First-principles data

HSE03 gives GaCoSc₂ (No. 123) a density of states N(E) averaged over approximately EF ± 0.4 eV of 0.376 states/eV per atom, a spin polarization around the Fermi energy of 19.30 % and a maximum spin magnetic moment on a single atom of 1.739 μ_B. DFT (r2SCAN) predicts that Nb substituting for Zn in ZnTe (F-43m) (1 in 16) has an energy of substitution of 2.64 eV.